First-principles data

Q: What does r2SCAN give for Ti6MnSe2 in P-62m?
A: The magnetization is 0.20 T and the electron spin polarisation at εF is -14 %.

Q: What does r2SCAN give for ZrTi₄Ni in P4/mmm?
A: The electronic DOS at the Fermi energy is 0.97 per eV per atom.

Task: estimate the r²SCAN+U+rVV10 shifted to the HSE06 gap result for AgFeBrCl3 in P1.
Answer: refractive index in the long-wavelength limit 1.94, electronic dielectric constant 3.78, optical constant n at 589 nm 2.08, birefringence in the long-wavelength limit 0.061, double refraction for 589 nm light 0.107 and constringence 6.4

Q: What does r²SCAN+rVV10 give for Ca₃GdSb₃ in Cc?
A: The Gd-site μ_spin magnitude (incl. SOC) is 7.05 Bohr magnetons.

Q: What does r2SCAN give for MgTiPd₂Al₂ in P3̄m1?
A: The electronic DOS at the Fermi energy is 0.58 per eV per atom.

Q: What does r2SCAN give for SmRu₂B₂ in Fddd?
A: The optical dielectric constant (real part, 633 nm) is 7.0 and the optical dielectric constant (imaginary part, 633 nm) is 24.

Q: What does r²SCAN+rVV10 shifted to the HSE06 gap give for TmOCl in R3̄m?
A: The real part of the refractive index at 589 nm with the electric field perpendicular to c is 1.88 and the n (E ∥ c, λ = 589 nm) is 1.86.

Task: estimate the r²SCAN shifted to the HSE06 gap result for terbium formate in R3m.
Answer: real part of the refractive index at 589 nm with the electric field perpendicular to c 1.74 and n (E ∥ c, λ = 589 nm) 1.71

Q: What does r2SCAN give for ScZn₂ in P6̄2m?
A: The resistivity–mean free path product along the worst axis is 34.5 ×10⁻¹⁶ Ω m².

Q: What does r²SCAN+rVV10 give for C9H11NO4S in P21?
A: The me* along b is 1.3 m₀, the conduction-band effective mass at 19° from the a axis is 22 m₀ and the effective mass of electrons at an angle of 19° to the normal of the ab plane is 29 m₀.

Q: What does r²SCAN+rVV10 give for Rb₄AgAuAs₂ in C2/m?
A: The E above hull is 0.0 meV per atom, the cohesive energy of the solid is 2.58 eV per atom, the crystal density is 5.20 g/cm³ and the formation energy per atom including spin-orbit coupling is -0.525 eV per atom.

Q: What does r2SCAN give for BaPa₂F₁₁ in Ibam?
A: The E_form is -4.14 eV per atom.

Task: estimate the r2SCAN result for Er₄Co₃Ga₁₆ in P4/mmm.
Answer: resistivity–mean free path product along the worst axis 96.8 ×10⁻¹⁶ Ω m²

Task: estimate the r2SCAN result for NaLaPd₂In₄ in Amm2.
Answer: Vzz(Na) 0.80 ×10²¹ V/m², asymmetry parameter η of the Na EFG tensor 0.87, Na quadrupolar coupling magnitude 2.02 MHz, highest zero-field quadrupole resonance frequency of the Na nuclei 1.13 MHz, Vzz(La) 7.47 ×10²¹ V/m² and asymmetry parameter η of the La EFG tensor 0.38

Task: estimate the r2SCAN result for RhPd₃Si₂ in Pmc2₁.
Answer: electronic DOS at the Fermi energy 0.24 per eV per atom

Task: estimate the r2SCAN result for Cs2KNaSn4 in Cmcm.
Answer: average volume per atom 42.5 Å³/atom